Simulation summary

1. ordered Hg0.5Zn0.5Se0.75Te0.25 (No. 160), Te-site Sb (Sb_Te), 1 in every 4 substituted: r²SCAN+D3(BJ) (remark: doubtful: the moment doesn't fit the electron count, so bands are partly filled on this k-mesh) total magnetization of the cell 0.630 μ_B, highest spin magnetic moment among all atomic sites 0.140 μ_B